First-principles data

formula; symmetry; system; method; result
T2-Al₂MgC₂; -; -; hybrid DFT (HSE06); "theoretical lowest direct bandgap 3.84 eV; ρ 3.00 g/cm3; E_hull (compound itself excluded from the hull) -13 meV per atom"
LiSiON; P3m1, no. 156; -; hybrid DFT (HSE06); theoretical lowest direct bandgap 6.50 eV
SnCuCl₃; R3c, no. 161; -; hybrid DFT (HSE06); theoretical lowest direct bandgap 3.54 eV
NbK₃Te₂S₂; Fmm2, no. 42; -; hybrid DFT (HSE06); theoretical lowest direct bandgap 2.04 eV
AlNaK₂H₅; Pmm2, no. 25; -; hybrid DFT (HSE06); theoretical lowest direct bandgap 0.82 eV
CrVBO7; P1; no spin; r2SCAN+U; theoretical lowest direct bandgap 2.86 eV
NaBiTe2; R-3m; -; hybrid DFT (HSE06); theoretical lowest direct bandgap 1.88 eV
Cu₂GeO₄; P2/m, no. 10; -; DFT (r2SCAN); theoretical lowest direct bandgap 0.83 eV